## Pbcn-phase HfO$_{2}$ with Mg substituting 3.12% of the cations, compensated by O vacancies at 1.56% of O sites, +3% biaxial strain relative to the polar phase's (111) plane, lowest-energy orientation for this phase, one Hf$_{31}$MgO$_{63}$ SQS cell
r2SCAN+rVV10 results
effective CN of Mg: 4.9
average first-shell bond length of Mg: 2.039 Å
effective CN of Hf: 5.8
average first-shell bond length of Hf: 2.086 Å
effective CN of O: 2.9
average first-shell bond length of O: 2.086 Å

## polar orthorhombic (Pca21) ZrO2 with Mg on 3.12% of the cation sites and compensating vacancies on 1.56% of the O sites, clamped to the polar phase's (111) plane at +2% biaxial strain, in its own lowest orientation, one quasi-random Zr31MgO63 cell
r2SCAN+rVV10 results
effective CN of Mg: 5.3
average first-shell bond length of Mg: 2.116 Å
effective CN of Zr: 6.5
average first-shell bond length of Zr: 2.150 Å
effective CN of O: 3.3
average first-shell bond length of O: 2.150 Å